First-principles data

3R-CuAlO2 / the study of doping limits (r2SCAN, against HSE06's band edges) / p-type doping limit above the valence-band top: -1.52 eV / n-type doping limit below the conduction-band bottom: 1.29 eV
Ba3Sr2In2Se6 in R-3m / the study of doping limits (r2SCAN, against HSE06's band edges) / p-type doping limit above the valence-band top: 0.08 eV / n-type doping limit below the conduction-band bottom: 0.45 eV